ScRhGa [Pnma] | r2SCAN+SOC | average volume per atom 17 Å^3/atom